First-principles data

HfZr₅ in P6/mmm was studied in PBEsol, where its DOS within ~0.4 eV of E_F equals 0.960 states/eV per atom and its ΔH_mix from the P6/mmm end members Zr and Hf equals -19.87 meV per atom.
Within LAK, the neutral oxygen vacancy (site 2 of 3) in Fe₄O₃F₅ in Amm2 (24-atom simulation cell) is found to have a DOS within ~0.4 eV of E_F of 0.405 states/eV per atom, a degree of spin polarisation around E_F of -22.13 %, a total magnetic moment per cell of 1.922 μ_B and a largest atomic spin magnetic moment of 3.990 μ_B.
Within MS2, Au₂CuSn in P4mm is found to have a DOS within ~0.4 eV of E_F of 0.275 states/eV per atom.
A neutral selenium-on-sulfur antisite defect (site 2 of 3) in Pt₃TeS₃Se₂ in Cm (27-atom simulation cell) was studied in PBE (remark: doubtful), where its DOS within ~0.4 eV of E_F equals 0.230 states/eV per atom.
A neutral B interstitial in Rh in Fm-3m (27-atom cell) was studied in optB88-vdW, where its DOS within ~0.4 eV of E_F equals 1.375 states/eV per atom.
MoGeSi in Cmcm was studied in PBEsol, where its DOS within ~0.4 eV of E_F equals 0.192 states/eV per atom.
The (010) surface of AuAl in P21/m (8.7 Å film) was studied in PBEsol, where its DOS within ~0.4 eV of E_F equals 0.326 states/eV per atom.
Within LDA, Si₂GeC in Ama2 is found to have a DOS within ~0.4 eV of E_F of 0.162 states/eV per atom.